At the r2SCAN meta-GGA level, H interstitial defect in the vicinity of the monoclinic HfO₂(001)/a-SiO₂ interface (amorphous SiO₂ layer, 0.5 Å away from interface 1, bonded to 1 oxygen when the charge is +1 and to 2 hafnium when it is -1) (remark: one site in one model; one charge is only metastable; the H stays a proton, with its electrons on the stack's own atoms; the same calculation in HSE06 missed its lab check) shows a +1/0 transition energy with respect to the valence-band top of monoclinic HfO₂ of 5.19 eV.